At the PBEsol level, Cd2Cs4Se3S in Cm shows a static ε_r of 9.6.

According to SG4, ZrKF5 in Immm has a static ε_r of 9.1.

According to r²SCAN, CdLiRbO2 in C2/m (+1% biaxial strain in the (001) plane) has a static ε_r of 9.0.

At the PBEsol level, HfSnO3 in R3m shows a static ε_r of 25.5.

According to PBEsol, K2WO4 (potassium orthotungstate) in Fd-3m has a static ε_r of 6.1.

According to r²SCAN, CdN6 in C2 (+2.4% uniaxial strain along [100], other dimensions held) has a static ε_r of 8.2.

At the r²SCAN level, Sr2AsCl in R-3m (+3% biaxial strain in the (0001) plane) shows a static ε_r of 14.7.

According to r²SCAN+D3(BJ)-ATM, CsRbLi2Te2 in P4mm has a static ε_r of 8.0.